Relaxed structures from a DFT study of As on N's site next to Cd on Ga's site in GaN (P63mc)

They can include metastable forms and reference structures, such as a clean host or a free molecule. Learned potentials proposed many of the starting structures, and made any amorphous part.

A periodic cell (AsCdGa149N149, charge +1), relaxed in HSE06:
300
Lattice="15.9242 0 0 -7.9621 13.7908 0 0 0 15.534" pbc="T T T"
N 6.405 1.849 1.947
N 9.518 1.849 1.947
N 7.961 4.603 1.95
N -3.213 7.381 1.947
N 3.211 7.38 1.947
N 6.374 7.352 1.95
N 9.548 7.352 1.95
N -4.769 10.077 1.947
N -1.594 10.113 1.95
N 1.592 10.113 1.95
N 4.768 10.077 1.947
N -0.001 12.872 1.95
As -0.001 1.839 1.964
N 3.301 1.841 1.954
N 12.621 1.841 1.954
N 4.784 4.601 1.953
N 11.138 4.601 1.953
N -1.654 4.697 1.954
N 1.653 4.697 1.954
N -0.001 7.37 1.953
N 7.961 10.104 1.953
N -6.314 12.768 1.954
N 6.313 12.768 1.954
N -3.172 12.863 1.953
N 3.171 12.863 1.953
Ga 1.91 0.736 2.641
Ga 14.013 0.736 2.642
Ga 4.865 0.909 2.597
Ga 7.961 0.915 2.594
Ga 11.057 0.909 2.597
Ga 3.199 3.686 2.596
Ga 6.377 3.683 2.587
Ga 9.545 3.683 2.587
Ga 12.723 3.686 2.596
Ga -0.001 4.045 2.642
Ga 4.786 6.44 2.587
Ga 7.961 6.435 2.588
Ga 11.137 6.44 2.587
Ga -1.629 6.517 2.597
Ga 1.628 6.517 2.597
Ga -3.182 9.196 2.594
Ga -0.001 9.208 2.587
Ga 3.181 9.196 2.594
Ga 6.37 9.183 2.587
Ga 9.553 9.183 2.587
Ga -4.725 11.88 2.597
Ga -1.581 11.945 2.587
Ga 1.579 11.945 2.587
Ga 4.724 11.88 2.597
Ga 7.961 11.934 2.596
N 4.789 0.915 4.548
N 7.961 0.916 4.545
N 11.134 0.915 4.548
N 3.185 3.678 4.548
N 6.371 3.677 4.541
N 9.552 3.677 4.541
N 12.738 3.678 4.548
N -1.596 6.448 4.548
N 1.594 6.448 4.548
N 4.777 6.437 4.541
N 7.961 6.435 4.541
N 11.146 6.437 4.541
N -3.183 9.195 4.545
N -0.001 9.198 4.541
N 3.181 9.195 4.545
N 6.367 9.192 4.541
N 9.555 9.192 4.541
N -4.768 11.943 4.548
N -1.59 11.95 4.541
N 1.588 11.95 4.541
N 4.767 11.943 4.548
N 7.961 11.951 4.548
N 1.62 0.903 4.558
N 14.302 0.903 4.558
N -0.001 3.71 4.558
Ga -0.001 1.839 5.158
Ga 3.214 1.849 5.199
Ga 6.379 1.842 5.186
Ga 9.544 1.842 5.186
Ga 12.709 1.849 5.199
Ga -1.617 4.617 5.199
Ga 1.616 4.617 5.199
Ga 4.786 4.602 5.177
Ga 7.961 4.599 5.178
Ga 11.136 4.602 5.177
Ga -3.194 7.362 5.186
Ga -0.001 7.366 5.184
Ga 3.192 7.362 5.186
Ga 6.371 7.354 5.178
Ga 9.552 7.354 5.178
Ga -4.776 10.103 5.186
Ga -1.591 10.114 5.181
Ga 1.59 10.114 5.181
Ga 4.775 10.103 5.186
Ga 7.961 10.102 5.177
Ga -6.365 12.84 5.199
Ga 6.363 12.84 5.199
Ga -3.176 12.866 5.184
Ga -0.001 12.869 5.181
Ga 3.175 12.866 5.184
N -0.001 1.839 7.11
N 3.186 1.839 7.141
N 6.371 1.841 7.133
N 9.552 1.841 7.133
N 12.736 1.839 7.141
N -1.595 4.599 7.141
N 1.593 4.599 7.141
N 4.779 4.598 7.127
N 7.961 4.598 7.129
N 11.143 4.598 7.127
N -3.188 7.356 7.133
N -0.001 7.358 7.132
N 3.187 7.356 7.133
N 6.37 7.354 7.129
N 9.553 7.354 7.129
N -4.779 10.11 7.133
N -1.593 10.113 7.131
N 1.591 10.113 7.131
N 4.777 10.11 7.133
N 7.961 10.11 7.127
N -6.37 12.869 7.141
N -3.183 12.87 7.132
N -0.001 12.871 7.131
N 3.182 12.87 7.132
N 6.368 12.869 7.141
Ga 1.59 0.92 7.77
Ga 4.785 0.915 7.768
Ga 7.961 0.918 7.768
Ga 11.138 0.915 7.768
Ga 14.332 0.92 7.77
Ga -0.001 3.676 7.77
Ga 3.193 3.682 7.768
Ga 6.371 3.68 7.768
Ga 9.551 3.68 7.768
Ga 12.73 3.682 7.768
Ga -1.594 6.445 7.768
Ga 1.592 6.445 7.768
Ga 4.78 6.437 7.768
Ga 7.961 6.435 7.766
Ga 11.143 6.437 7.768
Ga -3.184 9.194 7.768
Ga -0.001 9.197 7.769
Ga 3.183 9.194 7.768
Ga 6.37 9.19 7.768
Ga 9.553 9.19 7.768
Ga -4.77 11.946 7.768
Ga 4.768 11.946 7.768
Ga 7.961 11.942 7.767
Ga -1.59 11.95 7.769
Ga 1.589 11.95 7.769
N 1.588 0.922 9.731
N 4.782 0.916 9.715
N 7.961 0.918 9.717
N 11.141 0.916 9.715
N 14.335 0.922 9.731
N -0.001 3.673 9.731
N 3.19 3.681 9.713
N 6.37 3.679 9.718
N 9.553 3.679 9.718
N 12.733 3.681 9.713
N -1.593 6.441 9.715
N 1.592 6.441 9.715
N 4.778 6.435 9.718
N 7.961 6.435 9.717
N 11.145 6.435 9.718
N -3.184 9.194 9.717
N -0.001 9.195 9.718
N 3.183 9.194 9.717
N 6.37 9.192 9.718
N 9.553 9.192 9.718
N -4.773 11.949 9.715
N 4.772 11.949 9.715
N 7.961 11.945 9.713
N -1.592 11.951 9.718
N 1.591 11.951 9.718
Ga 3.198 1.844 10.339
Ga 12.725 1.844 10.339
Ga -1.605 4.606 10.339
Ga 1.603 4.606 10.339
Ga -6.368 12.856 10.338
Ga 6.366 12.856 10.339
Ga -0.001 1.839 10.377
Ga 6.373 1.841 10.351
Ga 9.55 1.841 10.351
Ga 4.782 4.6 10.356
Ga 7.961 4.598 10.354
Ga 11.14 4.6 10.356
Ga -3.189 7.358 10.351
Ga -0.001 7.359 10.354
Ga 3.188 7.358 10.351
Ga 6.37 7.354 10.354
Ga 9.552 7.354 10.354
Ga -4.778 10.108 10.351
Ga -1.593 10.113 10.354
Ga 1.591 10.113 10.354
Ga 4.776 10.108 10.351
Ga 7.961 10.106 10.356
Ga -3.182 12.869 10.354
Ga -0.001 12.871 10.354
Ga 3.18 12.869 10.354
N 3.214 1.849 12.287
N 6.377 1.843 12.3
N 9.546 1.843 12.3
N 12.709 1.849 12.287
N -1.617 4.617 12.287
N 1.616 4.617 12.287
N 4.78 4.599 12.309
N 7.961 4.599 12.305
N 11.142 4.599 12.309
N -3.193 7.359 12.3
N -0.001 7.357 12.305
N 3.192 7.359 12.3
N 6.371 7.354 12.305
N 9.552 7.354 12.305
N -4.778 10.104 12.3
N -1.593 10.113 12.304
N 1.591 10.113 12.304
N 4.776 10.104 12.3
N 7.961 10.109 12.309
N -6.365 12.84 12.287
N 6.363 12.84 12.287
N -3.183 12.87 12.305
N -0.001 12.871 12.304
N 3.182 12.87 12.305
N -0.001 1.839 12.387
Ga 1.673 0.872 12.888
Ga 4.8 0.916 12.94
Ga 7.961 0.918 12.937
Ga 11.123 0.916 12.94
Ga 14.25 0.872 12.888
Ga 3.192 3.682 12.943
Ga 6.373 3.679 12.941
Ga 9.55 3.679 12.941
Ga 12.731 3.682 12.943
Ga -0.001 3.771 12.888
Ga 4.78 6.438 12.941
Ga 7.961 6.435 12.941
Ga 11.143 6.438 12.941
Ga -1.602 6.457 12.94
Ga 1.601 6.457 12.94
Ga -3.184 9.194 12.937
Ga -0.001 9.198 12.941
Ga 3.183 9.194 12.937
Ga 6.368 9.189 12.941
Ga 9.554 9.189 12.941
Ga -4.764 11.933 12.94
Ga -1.59 11.95 12.941
Ga 1.588 11.95 12.941
Ga 4.762 11.933 12.94
Ga 7.961 11.943 12.943
N 1.824 0.785 14.838
N 14.099 0.785 14.838
N -0.001 3.946 14.838
N 4.832 0.911 14.889
N 7.961 0.914 14.886
N 11.091 0.911 14.889
N 3.184 3.677 14.903
N 6.373 3.68 14.895
N 9.55 3.68 14.895
N 12.738 3.677 14.903
N 4.781 6.437 14.895
N 7.961 6.435 14.893
N 11.142 6.437 14.895
N -1.614 6.487 14.889
N 1.612 6.487 14.889
N -3.181 9.196 14.886
N -0.001 9.203 14.893
N 3.179 9.196 14.886
N 6.369 9.189 14.895
N 9.553 9.189 14.895
N -4.743 11.908 14.889
N -1.585 11.947 14.893
N 1.584 11.947 14.893
N 4.742 11.908 14.889
N 7.961 11.952 14.903
Cd -0.001 1.838 15.013
Ga 3.261 1.835 15.531
Ga 6.395 1.842 15.528
Ga 9.528 1.842 15.528
Ga 12.662 1.835 15.531
Ga 4.786 4.602 15.532
Ga 7.961 4.602 15.531
Ga 11.137 4.602 15.532
Ga -1.628 4.665 15.531
Ga 1.626 4.665 15.531
Ga -3.201 7.376 15.528
Ga -0.001 7.37 15.525
Ga 3.2 7.376 15.528
Ga 6.374 7.352 15.531
Ga 9.549 7.352 15.531
Ga -4.768 10.089 15.528
Ga -1.592 10.113 15.527
Ga 1.591 10.113 15.527
Ga 4.767 10.089 15.528
Ga 7.961 10.102 15.532
Ga -6.329 12.807 15.531
Ga 6.327 12.807 15.531
Ga -3.172 12.863 15.525
Ga -0.001 12.87 15.527
Ga 3.171 12.863 15.525

A periodic cell (AsCdGa149N149, net moment 1 μB), relaxed in HSE06:
300
Lattice="15.9242 0 0 -7.9621 13.7908 0 0 0 15.534" pbc="T T T"
Ga -0.004 1.823 0.001
Ga 3.177 1.834 0.003
Ga 6.36 1.859 0
Ga 12.749 1.852 0.001
Ga -1.608 4.548 0.006
Ga 1.625 4.524 0.006
Ga 4.79 4.579 0
Ga -3.17 7.364 0.013
Ga -4.828 10.124 0.006
Ga 7.978 10.115 0.002
Ga -6.386 12.876 0.001
Ga -3.232 12.935 0.006
Ga 0.042 7.054 0.138
Ga -1.832 10.3 0.138
Cd 1.968 10.33 0.157
N 9.552 1.842 1.948
N 6.371 7.352 1.948
N 4.771 10.101 1.947
N 3.171 12.872 1.947
N 6.36 12.866 1.949
N -0.006 1.83 1.954
N 3.176 1.834 1.956
N 6.361 1.843 1.955
N 12.737 1.835 1.954
N -1.599 4.58 1.96
N 1.595 4.577 1.962
N 4.776 4.588 1.955
N 7.962 4.597 1.952
N 11.148 4.596 1.952
N -0.002 7.289 2.048
N 3.184 7.342 1.96
N -3.182 7.357 1.968
N 9.555 7.356 1.953
N -4.795 10.116 1.96
N -1.651 10.144 2.048
N 7.958 10.113 1.954
N -6.38 12.871 1.954
N -3.201 12.883 1.962
N -0.012 12.877 1.96
N 1.587 10.11 2.241
Ga 1.586 0.916 2.593
Ga 4.77 0.929 2.597
Ga 7.957 0.93 2.587
Ga 11.142 0.921 2.588
Ga 14.326 0.912 2.589
Ga -0.003 3.665 2.595
Ga 3.19 3.667 2.597
Ga 6.371 3.678 2.591
Ga 9.553 3.679 2.587
Ga 12.731 3.668 2.596
Ga -1.617 6.405 2.634
Ga 1.618 6.407 2.637
Ga 4.784 6.426 2.587
Ga 7.963 6.434 2.587
Ga 11.142 6.433 2.59
Ga -3.223 9.187 2.634
Ga -0.032 9.175 2.614
Ga 6.368 9.189 2.588
Ga 9.542 9.191 2.596
Ga 4.764 11.944 2.58
Ga -4.789 11.956 2.595
Ga -1.605 11.988 2.637
Ga 7.953 11.95 2.589
Ga 3.2 9.163 2.655
Ga 1.574 11.98 2.655
N 1.589 0.918 4.545
N 4.774 0.924 4.547
N 7.958 0.93 4.54
N 11.145 0.923 4.54
N 14.328 0.917 4.541
N -0.003 3.671 4.546
N 3.187 3.672 4.547
N 6.371 3.678 4.543
N 9.554 3.679 4.54
N 12.734 3.673 4.545
N 4.784 6.427 4.54
N 7.963 6.434 4.54
N 11.14 6.432 4.542
N 6.372 9.191 4.54
N 9.548 9.191 4.545
N 4.773 11.949 4.536
N -4.785 11.953 4.546
N 7.958 11.95 4.541
N -1.608 6.421 4.574
N 1.6 6.423 4.576
N -3.206 9.188 4.574
N -0.029 9.177 4.576
N 3.205 9.175 4.596
N -1.599 11.965 4.576
N 1.586 11.979 4.596
Ga -0.004 1.833 5.18
Ga 3.181 1.836 5.183
Ga 6.367 1.843 5.18
Ga 9.553 1.842 5.176
Ga 12.737 1.837 5.178
Ga -1.597 4.581 5.189
Ga 1.592 4.58 5.187
Ga 4.78 4.592 5.18
Ga 7.963 4.597 5.178
Ga 11.143 4.595 5.18
Ga -3.199 7.347 5.192
Ga -0.006 7.343 5.19
Ga 3.199 7.338 5.198
Ga 6.372 7.352 5.176
Ga 9.551 7.353 5.18
Ga -4.793 10.117 5.188
Ga -1.606 10.114 5.19
Ga 1.585 10.109 5.156
Ga 4.789 10.115 5.187
Ga 7.959 10.112 5.178
Ga -6.377 12.871 5.18
Ga -3.199 12.879 5.187
Ga -0.008 12.892 5.198
Ga 3.192 12.88 5.187
Ga 6.365 12.869 5.173
N -0.002 1.835 7.131
N 3.182 1.837 7.133
N 6.367 1.842 7.131
N 9.555 1.843 7.127
N 12.741 1.84 7.129
N -1.593 4.586 7.135
N 1.592 4.582 7.132
N 4.778 4.593 7.131
N 7.963 4.598 7.13
N 11.147 4.597 7.133
N -0.001 7.346 7.142
N 3.194 7.342 7.138
N -3.193 7.35 7.135
N 6.374 7.353 7.127
N 9.555 7.355 7.133
N -4.787 10.118 7.135
N -1.601 10.117 7.142
N 1.594 10.114 7.123
N 4.791 10.118 7.132
N 7.964 10.114 7.129
N -6.374 12.872 7.131
N -3.198 12.878 7.132
N -0.006 12.886 7.138
N 3.196 12.881 7.132
N 6.372 12.873 7.125
Ga 1.6 6.422 7.75
Ga 3.195 9.19 7.738
Ga -1.6 11.966 7.75
Ga 1.594 11.963 7.738
Ga 1.59 0.918 7.768
Ga 4.775 0.924 7.769
Ga 7.962 0.931 7.769
Ga 11.147 0.927 7.765
Ga 14.331 0.918 7.765
Ga -0.001 3.671 7.771
Ga 3.188 3.674 7.769
Ga 6.371 3.678 7.767
Ga 9.555 3.679 7.768
Ga 12.737 3.675 7.77
Ga -1.602 6.426 7.755
Ga 4.787 6.429 7.769
Ga 7.964 6.435 7.768
Ga 11.143 6.433 7.774
Ga -3.198 9.19 7.755
Ga 0.002 9.195 7.75
Ga 6.376 9.191 7.765
Ga 9.551 9.193 7.77
Ga -4.784 11.955 7.771
Ga 4.783 11.955 7.762
Ga 7.96 11.952 7.765
N 1.591 0.919 9.719
N 4.777 0.925 9.719
N 7.963 0.933 9.716
N 11.149 0.933 9.712
N 14.333 0.92 9.717
N 0.001 3.675 9.721
N 3.19 3.674 9.719
N 6.374 3.68 9.718
N 9.557 3.682 9.72
N 12.739 3.679 9.721
N -1.607 6.424 9.7
N 1.609 6.417 9.691
N 4.789 6.43 9.716
N 7.968 6.436 9.72
N 11.149 6.437 9.726
N -3.202 9.187 9.7
N 0.006 9.197 9.715
N 3.212 9.183 9.684
N 6.383 9.189 9.712
N 9.556 9.193 9.72
N -4.779 11.954 9.721
N -1.601 11.976 9.691
N 1.597 11.981 9.684
N 4.784 11.956 9.708
N 7.963 11.953 9.717
Ga 0.006 7.317 10.278
Ga 3.191 7.346 10.332
Ga -1.622 10.138 10.278
Ga 1.64 10.14 10.267
Ga 4.794 10.116 10.334
Ga -0.005 12.881 10.332
Ga 3.195 12.884 10.334
Ga 0 1.837 10.356
Ga 3.184 1.838 10.354
Ga 6.37 1.844 10.355
Ga 9.556 1.844 10.355
Ga 12.743 1.842 10.352
Ga -1.592 4.593 10.355
Ga 1.597 4.588 10.353
Ga 4.781 4.595 10.355
Ga 7.965 4.598 10.355
Ga 11.149 4.599 10.358
Ga -3.182 7.357 10.356
Ga 6.375 7.353 10.355
Ga 9.557 7.355 10.358
Ga -4.78 10.116 10.355
Ga 7.966 10.114 10.352
Ga -6.372 12.872 10.356
Ga -3.19 12.88 10.353
Ga 6.372 12.873 10.354
N 0.014 7.31 12.217
N -1.625 10.148 12.217
N 1.668 10.157 12.203
N 0 1.836 12.308
N 3.181 1.836 12.303
N 6.367 1.844 12.305
N 9.555 1.845 12.307
N 12.747 1.847 12.302
N -1.587 4.598 12.308
N 1.596 4.585 12.304
N 4.781 4.592 12.305
N 7.966 4.599 12.307
N 11.152 4.604 12.311
N 3.186 7.335 12.279
N -3.168 7.365 12.316
N 6.375 7.353 12.307
N 9.564 7.356 12.311
N -4.774 10.118 12.308
N 4.807 10.121 12.277
N 7.973 10.116 12.302
N -6.372 12.872 12.308
N -3.193 12.88 12.304
N -0.017 12.883 12.278
N 3.207 12.893 12.277
N 6.374 12.874 12.306
Ga 0.035 9.214 12.562
Ga 1.592 0.919 12.942
Ga 4.775 0.927 12.939
Ga 7.96 0.925 12.943
Ga 11.153 0.931 12.934
Ga 14.331 0.919 12.941
Ga 0.003 3.673 12.944
Ga 3.191 3.672 12.939
Ga 6.374 3.68 12.943
Ga 9.558 3.683 12.944
Ga 12.743 3.681 12.94
Ga -1.573 6.438 12.938
Ga 1.599 6.426 12.934
Ga 4.781 6.431 12.943
Ga 7.969 6.436 12.944
Ga 11.159 6.442 12.949
Ga -3.173 9.209 12.938
Ga 3.221 9.179 12.896
Ga 6.383 9.193 12.934
Ga 9.56 9.195 12.94
Ga -4.78 11.957 12.943
Ga -1.598 11.962 12.934
Ga 1.598 11.991 12.895
Ga 4.777 11.952 12.929
Ga 7.962 11.951 12.941
N 3.413 9.057 14.793
As -0.042 9.17 14.845
N 1.587 12.218 14.793
N 1.588 0.917 14.897
N 14.329 0.915 14.896
N 4.764 0.953 14.891
N 7.942 0.968 14.895
N 11.166 0.979 14.886
N 3.207 3.649 14.891
N 0.001 3.658 14.902
N 6.38 3.683 14.894
N 9.56 3.692 14.896
N 12.732 3.674 14.892
N 1.646 6.336 14.897
N -1.606 6.378 14.904
N 4.81 6.394 14.895
N 7.978 6.433 14.896
N 11.163 6.445 14.903
N -3.242 9.211 14.904
N 6.431 9.18 14.886
N 9.548 9.189 14.892
N 4.771 11.948 14.891
N -4.794 11.962 14.902
N -1.652 12.048 14.897
N 7.957 11.951 14.896
Ga 9.551 1.855 15.525
Ga 7.967 4.6 15.531
Ga 11.15 4.604 15.532
Ga 3.219 7.313 15.53
Ga 6.382 7.344 15.525
Ga 9.562 7.354 15.532
Ga 4.857 10.089 15.516
Ga -0.02 12.922 15.53
Ga 6.364 12.868 15.529
Ga 3.204 12.952 15.516

A periodic cell (AsCdGa149N149, charge -1), relaxed in HSE06:
300
Lattice="15.9242 0 0 -7.9621 13.7908 0 0 0 15.534" pbc="T T T"
Ga 3.182 1.838 0.005
Ga 12.742 1.838 0.005
Ga -1.621 4.536 0.002
Ga 1.62 4.536 0.002
Ga 7.962 4.597 -0.001
Ga -4.844 10.12 0.002
Ga 4.844 10.12 0.002
Ga 7.962 10.116 0.005
Ga -3.224 12.927 0.002
Ga 3.223 12.927 0.002
Ga 0 7.075 0.097
Ga -1.835 10.254 0.097
Ga 1.835 10.254 0.097
N 0 1.834 1.953
N 3.181 1.837 1.957
N 6.368 1.842 1.952
N 9.556 1.842 1.952
N 12.743 1.837 1.958
N -1.599 4.578 1.959
N 1.599 4.578 1.959
N 4.779 4.595 1.952
N 7.962 4.597 1.954
N 11.145 4.595 1.952
N 0 7.283 2.036
N -3.185 7.355 1.959
N 3.185 7.355 1.959
N 6.373 7.355 1.952
N 9.551 7.355 1.952
N -4.798 10.118 1.959
N -1.656 10.15 2.036
N 4.798 10.118 1.959
N 7.962 10.118 1.957
N 1.655 10.15 2.036
N -6.375 12.875 1.953
N -3.199 12.888 1.959
N 0 12.872 1.959
N 3.198 12.888 1.959
N 6.374 12.875 1.953
Ga 0 9.194 2.514
Ga 1.591 0.919 2.592
Ga 4.774 0.929 2.594
Ga 7.962 0.924 2.583
Ga 11.149 0.929 2.594
Ga 14.333 0.919 2.592
Ga 0 3.67 2.59
Ga 3.191 3.671 2.594
Ga 6.371 3.679 2.588
Ga 9.553 3.679 2.588
Ga 12.733 3.671 2.594
Ga -1.614 6.412 2.62
Ga 1.613 6.412 2.62
Ga 4.781 6.434 2.583
Ga 7.962 6.435 2.588
Ga 11.143 6.434 2.583
Ga -3.217 9.188 2.62
Ga 3.216 9.188 2.62
Ga 6.379 9.192 2.594
Ga 9.545 9.192 2.594
Ga -4.784 11.956 2.59
Ga -1.603 11.983 2.62
Ga 1.603 11.983 2.62
Ga 4.784 11.956 2.59
Ga 7.962 11.954 2.592
N 1.592 0.92 4.544
N 4.777 0.926 4.544
N 7.962 0.93 4.535
N 11.147 0.926 4.544
N 14.332 0.92 4.544
N 0 3.673 4.541
N 3.19 3.675 4.544
N 6.371 3.679 4.541
N 9.553 3.679 4.541
N 12.734 3.675 4.544
N 4.786 6.431 4.535
N 7.962 6.434 4.541
N 11.138 6.431 4.535
N 0 9.194 4.504
N 6.375 9.192 4.544
N 9.549 9.192 4.544
N -4.782 11.955 4.541
N 4.782 11.955 4.541
N 7.962 11.953 4.544
N -1.605 6.425 4.563
N 1.605 6.425 4.563
N -3.201 9.189 4.563
N 3.2 9.189 4.563
N -1.596 11.969 4.563
N 1.595 11.969 4.563
Ga 0 1.837 5.181
Ga 3.184 1.839 5.181
Ga 6.37 1.842 5.179
Ga 9.553 1.842 5.179
Ga 12.739 1.839 5.181
Ga -1.594 4.586 5.18
Ga 1.594 4.586 5.18
Ga 4.78 4.597 5.179
Ga 7.962 4.597 5.179
Ga 11.144 4.597 5.179
Ga -3.198 7.348 5.178
Ga 3.198 7.348 5.178
Ga 0 7.36 5.156
Ga 6.372 7.353 5.179
Ga 9.552 7.353 5.179
Ga -4.788 10.118 5.18
Ga -1.588 10.111 5.156
Ga 1.588 10.111 5.156
Ga 4.787 10.118 5.18
Ga 7.962 10.114 5.181
Ga -6.372 12.873 5.181
Ga -3.194 12.879 5.18
Ga 0 12.887 5.178
Ga 3.194 12.879 5.18
Ga 6.371 12.873 5.181
N 0 1.837 7.131
N 3.184 1.839 7.131
N 6.37 1.841 7.13
N 9.554 1.841 7.13
N 12.74 1.839 7.131
N -1.593 4.584 7.124
N 1.593 4.584 7.124
N 4.779 4.596 7.13
N 7.962 4.597 7.131
N 11.145 4.596 7.13
N -3.198 7.348 7.116
N 3.198 7.348 7.116
N 0 7.353 7.114
N 6.371 7.354 7.13
N 9.553 7.354 7.13
N -4.79 10.12 7.124
N -1.595 10.115 7.114
N 1.595 10.115 7.114
N 4.789 10.12 7.124
N 7.962 10.115 7.131
N -6.372 12.873 7.131
N -3.197 12.879 7.124
N 0 12.887 7.116
N 3.196 12.879 7.124
N 6.372 12.873 7.131
Ga -1.603 6.429 7.735
Ga 1.603 6.429 7.735
Ga -3.196 9.189 7.735
Ga 3.196 9.189 7.735
Ga -1.594 11.965 7.735
Ga 1.593 11.965 7.735
Ga 1.592 0.92 7.769
Ga 4.777 0.922 7.768
Ga 7.962 0.924 7.772
Ga 11.147 0.922 7.768
Ga 14.332 0.92 7.769
Ga 0 3.676 7.77
Ga 3.187 3.676 7.768
Ga 6.37 3.678 7.769
Ga 9.554 3.678 7.769
Ga 12.737 3.676 7.768
Ga 4.781 6.434 7.772
Ga 7.962 6.436 7.769
Ga 11.143 6.434 7.772
Ga 0 9.194 7.755
Ga 6.372 9.193 7.768
Ga 9.552 9.193 7.768
Ga -4.779 11.954 7.77
Ga 4.779 11.954 7.77
Ga 7.962 11.953 7.769
N 1.592 0.92 9.718
N 4.777 0.927 9.715
N 7.962 0.927 9.721
N 11.147 0.927 9.715
N 14.332 0.92 9.718
N 0 3.677 9.718
N 3.191 3.674 9.715
N 6.371 3.679 9.72
N 9.553 3.679 9.72
N 12.733 3.674 9.715
N -1.624 6.415 9.669
N 1.624 6.415 9.669
N 4.783 6.433 9.721
N 7.962 6.435 9.72
N 11.141 6.433 9.721
N -3.219 9.178 9.669
N 0 9.194 9.711
N 3.219 9.178 9.669
N 6.376 9.191 9.715
N 9.548 9.191 9.715
N -4.778 11.953 9.718
N -1.596 11.99 9.669
N 1.595 11.99 9.669
N 4.778 11.953 9.718
N 7.962 11.953 9.718
Ga 0 7.284 10.276
Ga -3.183 7.357 10.348
Ga 3.182 7.357 10.348
Ga -1.654 10.149 10.276
Ga 1.654 10.149 10.276
Ga 0 12.869 10.348
Ga 0 1.84 10.357
Ga 3.185 1.839 10.354
Ga 6.369 1.84 10.357
Ga 9.555 1.84 10.357
Ga 12.739 1.839 10.354
Ga -1.598 4.593 10.357
Ga 1.598 4.593 10.357
Ga 4.778 4.597 10.357
Ga 7.962 4.597 10.356
Ga 11.146 4.597 10.357
Ga 6.37 7.355 10.357
Ga 9.553 7.355 10.357
Ga -4.784 10.111 10.357
Ga 4.783 10.111 10.357
Ga 7.962 10.113 10.354
Ga -6.369 12.872 10.357
Ga -3.186 12.879 10.357
Ga 3.185 12.879 10.357
Ga 6.369 12.872 10.357
N 0 7.053 12.156
N -1.855 10.265 12.156
N 1.854 10.265 12.156
N 0 1.831 12.307
N 3.182 1.837 12.302
N 6.372 1.844 12.31
N 9.552 1.844 12.31
N 12.742 1.837 12.302
N -1.618 4.547 12.303
N 1.617 4.547 12.303
N 4.782 4.597 12.31
N 7.962 4.597 12.307
N 11.141 4.597 12.31
N -3.182 7.357 12.307
N 3.181 7.357 12.307
N 6.373 7.351 12.31
N 9.551 7.351 12.31
N -4.834 10.117 12.303
N 4.833 10.117 12.303
N 7.962 10.117 12.302
N -6.377 12.876 12.307
N -3.216 12.919 12.303
N 0 12.868 12.307
N 3.216 12.919 12.303
N 6.377 12.876 12.307
Cd 0 9.194 12.51
Ga 1.593 0.92 12.94
Ga 4.77 0.937 12.942
Ga 7.962 0.914 12.944
Ga 11.154 0.937 12.942
Ga 14.331 0.92 12.94
Ga 0 3.673 12.934
Ga 3.196 3.663 12.942
Ga 6.373 3.68 12.945
Ga 9.551 3.68 12.945
Ga 12.728 3.663 12.942
Ga -1.591 6.396 12.933
Ga 1.591 6.396 12.933
Ga 4.772 6.439 12.944
Ga 7.962 6.432 12.945
Ga 11.152 6.439 12.944
Ga -3.219 9.216 12.933
Ga 3.219 9.216 12.933
Ga 6.388 9.192 12.942
Ga 9.536 9.192 12.942
Ga -4.781 11.955 12.934
Ga -1.628 11.971 12.933
Ga 1.628 11.971 12.933
Ga 4.781 11.955 12.934
Ga 7.962 11.952 12.94
N 1.592 0.92 14.897
N 7.962 0.923 14.9
N 14.331 0.92 14.897
N 4.768 0.953 14.896
N 11.156 0.953 14.896
N 0 3.66 14.898
N 3.209 3.653 14.896
N 6.374 3.681 14.898
N 9.55 3.681 14.898
N 12.715 3.653 14.896
N -1.639 6.343 14.899
N 1.639 6.343 14.899
N 4.78 6.434 14.9
N 7.962 6.431 14.898
N 11.144 6.434 14.9
N -3.289 9.201 14.899
As 0 9.194 14.907
N 3.288 9.201 14.899
N 6.403 9.186 14.896
N 9.521 9.186 14.896
N -4.793 11.962 14.898
N -1.65 12.039 14.899
N 1.65 12.039 14.899
N 4.793 11.962 14.898
N 7.962 11.952 14.897
Ga 0 1.829 15.531
Ga 6.372 1.843 15.53
Ga 9.552 1.843 15.53
Ga 4.781 4.597 15.53
Ga 11.142 4.597 15.53
Ga -3.178 7.359 15.531
Ga 3.178 7.359 15.531
Ga 6.372 7.352 15.53
Ga 9.552 7.352 15.53
Ga -6.379 12.877 15.531
Ga 0 12.864 15.531
Ga 6.378 12.877 15.531
